Calculations on O at an interstitial site in low-density amorphous InGaZnO4, ρ = 5.24 g cm⁻³ (at a site where it rests at charge 0 as a peroxide ion, with O bonded to Ga at 1.93 Å, Zn at 2.25 Å, In at 2.48 Å, and O bonded to Zn at 2.11 Å, In at 2.15 Å, Zn at 2.38 Å) with hybrid DFT (HSE06) (remark: a learned potential made the glass; not checked against measurements, and a related check on crystals missed; a single hole may be bound too weakly; one site in one model; a lower form of another sort isn't counted) yield an effective correlation energy U of -0.67 eV.